Relaxed structures from a DFT study of Si on C's site next to interstitial C in SiC (P63mc); 4H polytype, on the quasi-cubic site of C

They can include metastable forms, forms that only their symmetry keeps from distorting, and reference structures, such as a clean host or a free molecule. Many lattices were held, and may come from another functional. Learned potentials proposed many of the starting structures, and made any amorphous part.

A supercell with the defect (80 C and 81 Si atoms, charge +1, net moment 1 μB), relaxed in HSE06:
161
Lattice="-6.1558 10.6622 0 7.6948 -2.6655 -10.0772 -12.3116 -5.3311 0" pbc="T T T"
Si -3.078 -5.324 -10.067
Si -0.001 -5.331 -10.074
Si -9.226 -0.006 -10.073
Si 3.079 0 -10.076
Si 6.152 0.005 -10.075
Si -7.687 2.661 -10.066
Si 1.547 2.666 -10.072
C -6.181 -5.275 -8.178
C -3.019 -5.252 -8.184
C -7.696 -2.667 -8.192
C -4.618 -2.662 -8.191
C 1.488 -2.653 -8.202
C -1.534 -2.629 -8.203
C 4.482 -2.64 -8.25
C -9.193 -0.048 -8.177
C -6.144 0 -8.188
C -3.078 -0.013 -8.199
C 0.008 0.011 -8.194
C 3.08 -0.001 -8.183
C -1.543 2.613 -8.204
C -7.595 2.679 -8.183
C -4.576 2.664 -8.199
C 1.546 2.671 -8.181
C -0.044 5.205 -8.246
C -6.148 5.34 -8.185
C -3.079 5.329 -8.185
Si -10.829 2.632 -7.979
Si -6.175 -3.521 -7.555
Si -3.049 -3.493 -7.559
Si -0.027 -3.543 -7.562
Si -7.671 -0.921 -7.555
Si -4.613 -0.893 -7.562
Si -1.528 -0.87 -7.564
Si 1.533 -0.882 -7.56
Si -3.07 1.748 -7.564
Si -6.084 1.779 -7.556
Si 0.011 1.773 -7.559
Si 3.08 1.777 -7.556
Si -1.587 4.345 -7.56
Si -4.619 4.436 -7.558
Si -0.511 6.815 -7.588
Si -3.186 7.112 -7.559
Si -4.583 -5.923 -7.45
Si 4.616 -0.882 -7.547
Si 1.549 4.441 -7.546
Si -7.674 4.456 -7.539
Si -8.956 1.66 -7.449
C -11.601 2.187 -6.301
C -0.445 6.852 -5.779
C -7.679 -6.241 -5.653
C -9.23 -3.552 -5.659
C -6.163 -3.549 -5.66
C -3.056 -3.492 -5.665
C -10.78 -0.861 -5.652
C -7.689 -0.896 -5.66
C -4.62 -0.897 -5.669
C -1.527 -0.867 -5.667
C 1.539 -0.885 -5.661
C -3.073 1.746 -5.669
C -6.086 1.772 -5.662
C 0.011 1.782 -5.662
C -4.624 4.432 -5.666
C -1.597 4.353 -5.666
C -6.186 7.117 -5.666
C -3.184 7.099 -5.665
C -9.028 1.766 -5.58
C -7.674 4.457 -5.643
C -10.684 4.625 -5.582
Si -10.462 2.844 -5.066
Si -9.232 -5.329 -5.036
Si -6.147 -5.31 -5.004
Si -10.766 -2.661 -5.035
Si -7.692 -2.664 -5.031
Si -4.62 -2.66 -5.041
Si -1.536 -2.631 -5.042
Si -9.207 -0.001 -5.005
Si -6.145 -0.003 -5.042
Si -3.084 -0.014 -5.049
Si 0.009 0.012 -5.04
Si -1.552 2.615 -5.036
Si -7.564 2.684 -4.995
Si -4.579 2.66 -5.038
Si -0.078 5.204 -5.013
Si -6.142 5.344 -5.037
Si -3.103 5.314 -5.041
Si -9.158 5.434 -4.998
Si -4.669 8.004 -5.036
Si -1.689 7.992 -5.011
C -4.621 -2.668 -3.152
C -6.159 -0.002 -3.156
C -3.09 -0.008 -3.162
C -10.763 2.669 -3.212
C -4.604 2.668 -3.15
C -1.539 2.66 -3.153
C -3.079 5.327 -3.151
C -7.698 7.997 -3.155
C -4.619 7.997 -3.152
C -9.234 -5.331 -3.143
C -10.771 -2.666 -3.143
C -7.696 -2.667 -3.144
C -12.325 -0.015 -3.144
C -9.229 -0.008 -3.134
C -0.003 -0.001 -3.142
C -13.867 2.66 -3.143
C -7.658 2.679 -3.122
C -12.315 5.337 -3.132
C -9.21 5.349 -3.126
C -6.142 5.336 -3.149
Si -10.771 -4.441 -2.519
Si -7.696 -4.438 -2.508
Si -12.313 -1.791 -2.509
Si -9.23 -1.78 -2.509
Si -6.157 -1.777 -2.52
Si -3.083 -1.78 -2.532
Si -13.859 0.882 -2.515
Si -10.772 0.886 -2.549
Si -7.688 0.893 -2.518
Si -4.626 0.892 -2.534
Si -1.561 0.891 -2.548
Si -15.4 3.559 -2.508
Si -12.311 3.554 -2.547
Si -9.21 3.563 -2.523
Si -6.13 3.566 -2.502
Si -3.072 3.551 -2.517
Si -10.766 6.224 -2.516
Si -7.675 6.221 -2.515
Si -4.611 6.223 -2.517
Si -6.158 8.868 -2.543
C -1.588 0.901 -0.662
C -6.165 8.837 -0.659
C -10.786 -4.451 -0.598
C -12.313 -1.783 -0.615
C -9.234 -1.78 -0.619
C -6.158 -1.777 -0.623
C -13.853 0.886 -0.623
C -10.78 0.889 -0.648
C -7.701 0.892 -0.631
C -4.644 0.896 -0.645
C -12.308 3.548 -0.644
C -9.236 3.542 -0.636
C -15.391 3.555 -0.614
C -6.145 3.56 -0.612
C -3.076 3.554 -0.621
C -13.851 6.221 -0.618
C -10.768 6.218 -0.624
C -7.69 6.195 -0.633
C -4.612 6.22 -0.621
C -9.24 8.879 -0.634
Si -0.071 -0.041 -0.169
Si -3.125 0.003 -0.052
Si -12.314 0 -0.006
Si -9.239 0.007 -0.014
Si -6.175 0.002 -0.013
Si -13.846 2.663 -0.004
Si -10.776 2.656 -0.013
Si -7.69 2.666 -0.007
Si -12.306 5.325 -0.011
Si -9.236 5.313 -0.015
Si -3.078 5.329 -0.001
Si -10.78 7.992 -0.006
Si -7.711 7.957 -0.047
